DFT results

Fe₅Ir₃ (Cmmm, #65) / r²SCAN / mass per unit volume: 13.46 g cm⁻³ / formation energy ΔE_cp relative to the most competing phases: 11 meV atom⁻¹ / crystal binding energy relative to isolated atoms: 5.76 eV atom⁻¹ / N(E_F): 0.30 per eV per atom
SnTe (Pnma, #62) / r²SCAN+rVV10 / mass per unit volume: 6.35 g cm⁻³ / formation energy ΔE_cp relative to the most competing phases: 13 meV atom⁻¹ / crystal binding energy relative to isolated atoms: 3.26 eV atom⁻¹; vs observed: SnTe (Fm-3m): density 6.48 g/cm³, cohesive energy 568 kJ/mol (heats of formation)
NiTa₂O₆ (P4₂/mnm, #136) / r²SCAN / mass per unit volume: 8.45 g cm⁻³ / formation energy ΔE_cp relative to the most competing phases: -32 meV atom⁻¹ / crystal binding energy relative to isolated atoms: 6.87 eV atom⁻¹
L12 Pt₃Pb (Pm-3m, #221) / r²SCAN / mass per unit volume: 19.16 g cm⁻³ / formation energy ΔE_cp relative to the most competing phases: 41 meV atom⁻¹ / crystal binding energy relative to isolated atoms: 5.06 eV atom⁻¹ / N(E_F): 0.29 per eV per atom
CuCd2 (Fddd) / r²SCAN / mass per unit volume: 8.89 g cm⁻³ / formation energy ΔE_cp relative to the most competing phases: 16 meV atom⁻¹ / crystal binding energy relative to isolated atoms: 2.00 eV atom⁻¹ / N(E_F): 0.23 per eV per atom
zinc-blende CdS (F-43m, #216) / r²SCAN / mass per unit volume: 4.73 g cm⁻³ / formation energy ΔE_cp relative to the most competing phases: -415 meV atom⁻¹ / crystal binding energy relative to isolated atoms: 2.81 eV atom⁻¹; vs observed: density 4.82 g/cm³ (cubic); CdS (P63mc): cohesive energy 128 kcal/mol
Gd₂CuO₄ (I4/mmm, #139) / r²SCAN+U / mass per unit volume: 8.20 g cm⁻³ / formation energy ΔE_cp relative to the most competing phases: 8 meV atom⁻¹
Fe₂CoAl (P4/nmm, #129) / r²SCAN / mass per unit volume: 7.02 g cm⁻³ / formation energy ΔE_cp relative to the most competing phases: 32 meV atom⁻¹ / crystal binding energy relative to isolated atoms: 4.67 eV atom⁻¹ / N(E_F): 0.43 per eV per atom
ordered Mg₀.₅Hg₀.₂₅Zn₀.₂₅Se (I-42m, #121) / r²SCAN+rVV10 / mass per unit volume: 5.09 g cm⁻³ / formation energy ΔE_cp relative to the most competing phases: 26 meV atom⁻¹ / crystal binding energy relative to isolated atoms: 3.08 eV atom⁻¹
BaZn₂O₃ (Immm, #71) / r²SCAN / mass per unit volume: 6.57 g cm⁻³ / formation energy ΔE_cp relative to the most competing phases: 23 meV atom⁻¹ / crystal binding energy relative to isolated atoms: 4.26 eV atom⁻¹
MgGa2SnN4 (I-42m) / r²SCAN / mass per unit volume: 5.59 g cm⁻³ / formation energy ΔE_cp relative to the most competing phases: 44 meV atom⁻¹ / crystal binding energy relative to isolated atoms: 4.26 eV atom⁻¹
NiWO₄ (P2₁/c, #14) / r²SCAN / mass per unit volume: 7.86 g cm⁻³ / formation energy ΔE_cp relative to the most competing phases: 85 meV atom⁻¹ / crystal binding energy relative to isolated atoms: 5.90 eV atom⁻¹
Ba8Pt5 (Amm2) / r²SCAN / mass per unit volume: 7.56 g cm⁻³ / formation energy ΔE_cp relative to the most competing phases: 47 meV atom⁻¹ / crystal binding energy relative to isolated atoms: 4.17 eV atom⁻¹ / N(E_F): 0.45 per eV per atom
Ta₂B (I4/m, #87), nonmagnetic calculation / r²SCAN / mass per unit volume: 15.20 g cm⁻³ / crystal binding energy relative to isolated atoms: 7.96 eV atom⁻¹ / N(E_F): 0.449 per eV per atom; vs observed: Ta2B (C16, tetragonal, I4/mcm): density 15.18 g/cm³ (calculated from the unit cell)
CaRu₂Ge₂ (I4/mmm, #139) / r²SCAN / mass per unit volume: 7.13 g cm⁻³ / formation energy ΔE_cp relative to the most competing phases: -78 meV atom⁻¹ / crystal binding energy relative to isolated atoms: 5.05 eV atom⁻¹ / N(E_F): 0.38 per eV per atom
Fe₂Mo₃O₁₂ (Pbcn, #60) / r²SCAN+U+rVV10 / mass per unit volume: 3.60 g cm⁻³ / formation energy ΔE_cp relative to the most competing phases: 23 meV atom⁻¹
hcp Sc / r²SCAN+rVV10 / mass per unit volume: 3.02 g cm⁻³ / formation energy ΔE_cp relative to the most competing phases: -1 meV atom⁻¹ / crystal binding energy relative to isolated atoms: 4.21 eV atom⁻¹ / N(E_F): 0.83 per eV per atom; vs observed: density 2.99 g/cm³ (hex), cohesive energy 378 kJ/mol (heat of sublimation)
La₂Rh₅Cu₅ (Cmmm, #65) / r²SCAN / mass per unit volume: 9.46 g cm⁻³ / crystal binding energy relative to isolated atoms: 4.83 eV atom⁻¹ / N(E_F): 1.069 per eV per atom
Nd₂CF₂ (P-3m1, #164) / rev-vdW-DF2 / mass per unit volume: 6.70 g cm⁻³ / formation energy ΔE_cp relative to the most competing phases: -10 meV atom⁻¹
half-Heusler ZrRhBi / r²SCAN / mass per unit volume: 10.18 g cm⁻³ / formation energy ΔE_cp relative to the most competing phases: -233 meV atom⁻¹ / crystal binding energy relative to isolated atoms: 5.29 eV atom⁻¹
InGeO₃ (P-31m, #162) / r²SCAN / mass per unit volume: 5.35 g cm⁻³ / formation energy ΔE_cp relative to the most competing phases: 84 meV atom⁻¹ / crystal binding energy relative to isolated atoms: 4.60 eV atom⁻¹
MoNi₈ (I4/mmm, #139) / r²SCAN / mass per unit volume: 9.55 g cm⁻³ / formation energy ΔE_cp relative to the most competing phases: 28 meV atom⁻¹ / crystal binding energy relative to isolated atoms: 4.76 eV atom⁻¹ / N(E_F): 1.06 per eV per atom
Fe₇Rh (Im-3m, #229) / r²SCAN / mass per unit volume: 8.43 g cm⁻³ / formation energy ΔE_cp relative to the most competing phases: 7 meV atom⁻¹ / crystal binding energy relative to isolated atoms: 4.84 eV atom⁻¹ / N(E_F): 0.75 per eV per atom
Hf₃BeN (Cmcm, #63) / r²SCAN / mass per unit volume: 12.08 g cm⁻³ / formation energy ΔE_cp relative to the most competing phases: -19 meV atom⁻¹ / crystal binding energy relative to isolated atoms: 6.51 eV atom⁻¹ / N(E_F): 0.67 per eV per atom